First-principles data

* cobalt digermanide in No. 139: GGA-PBEsol formation energy 0.12 eV/atom
* Zr6FeTe2 in P-62m: LDA formation energy -0.63 eV/atom
* TiHf2VSi4 in No. 47: GGA-PBE formation energy -0.39 eV/atom
* MgCu3S4 in No. 99: GGA-PBE (remark: doubtful: it includes the strain energy of another functional's geometry) formation energy -0.23 eV/atom
* MgNiFe4O8 in No. 216: GGA-PBEsol formation energy -1.44 eV/atom
* RhIrAl2 in No. 123: GGA-PBE formation energy -1.02 eV/atom
* Ga2AlAs3 in No. 8: AM05 formation energy -0.36 eV/atom
* VZrTi2N4 in No. 12: r²SCAN formation energy -1.75 eV/atom
* GaAlBSb3 in No. 8: MACE-MPA-0 (machine-learned potential) (remark: doubtful: it includes the strain energy of another functional's geometry) formation energy 0.23 eV/atom
* Li2SbPO6 in No. 148: LDA formation energy -2.10 eV/atom
* BaVOF4 in Fdd2: PBE+U formation energy -3.48 eV/atom
* Cu2GaAlO4 in No. 164: WC formation energy -1.72 eV/atom
* Al2O2Te in No. 139: revTPSS (remark: doubtful: it includes the strain energy of another functional's geometry) formation energy -1.75 eV/atom
* B1 yttrium monoselenide: GGA-PBEsol formation energy -1.86 eV/atom
* Ga3Al5N8 in Pm: SevenNet-0 (machine-learned potential) formation energy -1.11 eV/atom
* InB3N4 in No. 187: LDA (remark: doubtful: it includes the strain energy of another functional's geometry) formation energy 0.61 eV/atom
* K2Ni4Zn2O7 in No. 136: PBE+U formation energy -1.34 eV/atom
* HfZr4Ti3Si8 in No. 6: LDA (remark: doubtful: it includes the strain energy of another functional's geometry) formation energy -0.91 eV/atom
* Co2AgAl in No. 187: SCAN (remark: doubtful: it includes the strain energy of another functional's geometry) formation energy 0.03 eV/atom
* In2ScAlN4 in No. 6: LDA (remark: doubtful: it includes the strain energy of another functional's geometry) formation energy -1.12 eV/atom
* Pt3Zn3SnSb in No. 25: SevenNet-l3i5 (machine-learned potential) formation energy -0.28 eV/atom
* Ge2SSe in No. 9: PET-OMat-S (machine-learned potential) (remark: doubtful: it includes the strain energy of another functional's geometry) formation energy -0.24 eV/atom
* Pb3Hg2Se5 in C2/m: revTPSS (remark: doubtful: it includes the strain energy of another functional's geometry) formation energy -0.35 eV/atom
* 4H-tin disulfide: SevenNet-l3i5 (machine-learned potential) (remark: doubtful: it includes the strain energy of another functional's geometry) formation energy -0.36 eV/atom; vs lab value: SnS2 (P-3m1): formation enthalpy -36.7 kcal/mol, or -0.53 eV/atom (298 K)
* Rb2AgTiF6 in No. 225: GGA-PBE formation energy -2.67 eV/atom
* Na2CuO2 in Immm: GGA-PBEsol (remark: doubtful: the run may have ended in a false, metastable or unconverged electronic or spin state) formation energy -1.09 eV/atom
* Hg4MgTe5 in No. 44: LDA formation energy -0.27 eV/atom
* SrHfZn6Ge3 in No. 174: PET-MAD-S 1.6 (machine-learned potential) formation energy -0.27 eV/atom
* In2PF in No. 129: PBE+D3 (remark: doubtful: it includes the strain energy of another functional's geometry) formation energy -0.79 eV/atom
* silicon carbide in No. 44: GGA-PBEsol formation energy 0.09 eV/atom; vs lab value: SiC (phase not stated): formation enthalpy -0.338 eV/atom (298 K)
* PdNi3In2 in No. 187: RPBE formation energy -0.09 eV/atom
* CaGeP2 in No. 156: PET-OMat-S (machine-learned potential) formation energy -0.24 eV/atom